| formula | space group | case | functional | remark | result | measured |
|---|---|---|---|---|---|---|
| Li2MgSnSe4 | P2/m | - | r2SCAN+rVV10 | - | cell volume per atom 20.5 Å³/atom | - |
| BaBeO$_{7}$P$_{2}$ | C2, monoclinic | - | the Bethe-Salpeter equation (on r2SCAN's bands) | - | BSE binding energy of the lowest singlet exciton 1.157 eV; energy separation from S$_{1}$ to the first bright excitonic state 0.000 meV; first bright exciton's total oscillator strength 0.22 per nm³; f$_{osc}$ (first bright exciton, optimal polarization) 0.7 per nm³; singlet–triplet energy gap ΔE$_{ST}$ 251.1 meV | - |
| Ba$_{2}$LuO$_{6}$W | R-3m, rhombohedral | - | r2SCAN+U | - | net spin moment 0.00 Bohr magnetons per atom | - |
| GdNiGa | P-62m | - | r2SCAN | - | compression modulus 98 GPa | - |
| Na$_{2}$O$_{2}$Zn | P2$_{1}$/c, monoclinic | - | r2SCAN | - | cell volume per atom 12.6 Å³/atom | - |
| Ba$_{6}$H$_{2}$Hf$_{4}$O$_{15}$ | P1, triclinic | - | HSE06 | - | net spin moment 0.00 Bohr magnetons per atom | - |
| O$_{9}$P$_{3}$Sc | P-6c2, hexagonal | - | r2SCAN0 | - | calculated min. direct gap 8.38 eV; density 2.40 g cm⁻³ | O9P3Sc (I-43d): density 2.53 g/cm³ (calculated from X-ray cell) |
| Ca$_{3}$Ir | P4$_{2}$/mnm, tetragonal | - | r2SCAN | - | cell volume per atom 29.6 Å³/atom | - |
| γ-Co$_{2}$O$_{4}$Si | - | - | r2SCAN+U | - | shear modulus 90 GPa; E-modulus 236 GPa | Co2O4Si (olivine, Pnma): shear modulus 62 GPa (single crystal, 298 K, Hill average of single-crystal constants, resonance) |
| Cl$_{6}$TcV | P-1, triclinic | - | r2SCAN+U+rVV10 | - | enthalpy of formation -1.20 eV per atom | - |
| Si2O3F2 | I-42d | - | DD-r2SCANH | - | calculated bandgap 12.93 eV | - |
| Cr$_{2}$F$_{6}$K | Fdd2, orthorhombic | - | r2SCAN+U | the magnetic order is undecided | largest local moment 3.13 μ_B; saturation magnetisation μ_0M_s 0.57 T; magnetic energy difference ΔE = E$_{other}$ − E$_{FM}$ (lowest-energy other order) 0.0 meV per magnetic atom | - |
| BrCuN | Cmce, orthorhombic | - | r2SCAN+rVV10 | - | cell volume per atom 20.2 Å³/atom | - |
| C$_{2}$N$_{4}$Th | P4/mcc, tetragonal | - | r2SCAN | - | cell volume per atom 17.6 Å³/atom | - |
| CrCsF$_{4}$ | P-62m, hexagonal | - | r2SCAN | - | largest local moment 2.33 μ_B; saturation magnetisation μ_0M_s 0.00 T; magnetic energy difference ΔE = E$_{other}$ − E$_{FM}$ (lowest-energy other order) -21 meV per magnetic atom | - |
| C$_{2}$TaW | P6$_{3}$/mmc, hexagonal | - | r2SCAN | - | cell volume per atom 11.0 Å³/atom | - |
| Cl$_{6}$GdK$_{2}$Na | I4/m, tetragonal | - | r2SCAN+rVV10 | the crystal is unstable | hydrolysis reaction energy ΔE for HCl generation 0.00 eV per H₂O | - |
| Rb2Na4Te3 | I4/mmm | - | HSE06 | - | calculated bandgap 2.74 eV | - |
| SeTe$_{2}$ | P3m1, trigonal | - | HSE06 | - | calculated bandgap 0.69 eV | - |
| BiTe2 | P4/nmm | - | PBE | - | calculated bandgap 0.00 eV | - |
| CuGaN$_{4}$Si$_{2}$ | I-4, tetragonal | - | r2SCANh | - | net spin moment 0.00 Bohr magnetons per atom | - |
| N$_{4}$ThZn$_{4}$ | P-3m1, trigonal | - | HSE06 | - | enthalpy of formation -0.27 eV per atom | - |
| LiLaSiO4 | I-4 | compare: mixture | BEEF-vdW against the same mixture | - | BEEF-vdW energy relative to the mixture of competing phases 46 meV atom⁻¹ | - |
| As$_{4}$H$_{2}$O$_{2}$S$_{3}$ | P1, triclinic | - | r2SCAN+D4 | - | net spin moment 0.00 Bohr magnetons per atom | - |